| formula | symmetry | system | method | remark | result |
|---|---|---|---|---|---|
| SrPtGe3 | I4mm | (100) surface, 4.5 Å film | PET-OMat-S (machine-learned potential) | - | surface energy 0.64 J/m² |
| C11b Cr2Al | I4/mmm | Si substituting for Cr, 1 in 18 | GGA-PBEsol | - | substitution energy 0.23 eV |
| InMg2Ba6 | #69 | (100) slab, film thickness 12.1 Å | PET-MAD-S 1.6 (machine-learned potential) | - | surface energy 0.35 J/m² |
| Pb7S3Se4 | #8 | phosphorus replacing sulfur (PS) (site 2 of 3), 1 out of 9 | HSE | - | calculated widest gap near the Fermi level 0.636 eV; calculated gap between filled and empty levels 0.000 eV |
| zinc oxide (ZnO) | #62 | (001) slab, film thickness 5.2 Å | HSE | - | mean distance to the nearest neighbour 1.900 Å; distance between the film's outermost nuclei 2.405 Å; shortest distance between two atoms 1.900 Å |
| ordered Ta2Se0.75S0.25 | #107 | - | r²SCAN+D3(BJ) | - | energy of formation -0.57 eV per atom |
| In2ZnTi | #123 | manganese replacing titanium (MnTi), doped with 12.5% manganese | WC | doubtful | net spin moment of the cell 3.95 μB |
| Pt6Cr2B | - | (111) thin film, roughly 14 angstroms thick, using the ordered phase's crystallographic axes | r²SCAN | - | density of states within about 0.2 eV of the Fermi level 0.884 states/eV per atom; spin polarisation near the Fermi level 46.34 %; largest spin moment on one atom 3.738 μB |
| Sc4CaSe5 | #12 | - | GGA-PBEsol | - | density of states within about 0.4 eV of the Fermi level 0.486 states/eV per atom |
| ordered In0.25Al0.75P | #6 | neutral antisite indium on the phosphorus sublattice (InP) (site 1 of 4), supercell size: 32 atoms, reference: pure elements | WC | doubtful: it includes the strain energy of another functional's geometry | defect formation energy 3.84 eV |
| CuFe4Hf5 | #123 | (110) slab, film thickness 8.7 Å | HSE | - | density of states within about 0.2 eV of the Fermi level 0.460 states/eV per atom; largest spin moment on one atom 2.652 μB |
| Al4CuCo2Pt | #139 | - | r²SCAN | - | calculated band gap 0.00 eV |